Calculated properties

| Crystal | Functional | Mo-O bond length in the transition state (breaking bond) [angstrom] | Transition-state imaginary-mode wavenumber with immobile slab atoms, sign dropped [cm^-1] | Transition-state net Bader charge of the adsorbate [e] | ZPE difference between transition state and initial state [eV] |
|---|---|---|---|---|---|
| decomposition of surface-bound MoOCl2 to surface-bound MoCl2 and oxygen adatom on Mo(111) | rev-vdW-DF2 | 3.52 | 79 | -1.58 | -0.02 |